| Crystal | Symmetry | System | Theory | Remark | Result |
|---|---|---|---|---|---|
| aqueous cleavage of the Si-H bond of Si(SiH3)(NH2)(OH)-H (a cluster model of silicon with nitrogen) by HF2⁻ | - | with 3 extra explicit water molecules and 1 M etchant, via an associative route | LC-ωPBE-D3(BJ)/SMD//B3LYP-D4 | this method missed its lab check; the change with temperature is unreliable; probably overstates the barrier, as another protonated group would leave first | log10 of the Eyring rate per bond in s⁻¹ (80 °C, 1 mol/L of etchant) 1.7 |
| neutral P atom interacting with a neutral Ge atom in vacuum | - | lowest-lying state found, central collision (b = 0), energy in the centre-of-mass frame | scalar-relativistic PBE0 | not checked against measurements | distance of closest approach (at 1000 eV) 0.4913 Å; distance of closest approach (at 3000 eV) 0.3252 Å |
| otherwise H-covered Si(110) | - | band of the antisymmetric C-H stretch of CH3 bonded to Si (2 modes per cell) at the reacting site after the step SiH3CH3(g) → SiH2CH3* + H* (at two bonded surface atoms (bare Si and bare Si)), 1.3 nm² cell | PBEsol | the product may have lower forms | mean length of the stretching bonds 1.103 Å |
| cobalt disilicide (CoSi₂) | Fm-3m, cubic | Na at the Co position, rich limits from the elemental reference phases or the onset of spontaneous vacancy formation, neglecting secondary compound phases | optB86b-vdW on r²SCAN geometries | not checked against measurements | solution energy (Co-rich, Na from bulk Na) 4.89 eV; solution energy (Si-rich, Na from bulk Na) 3.55 eV |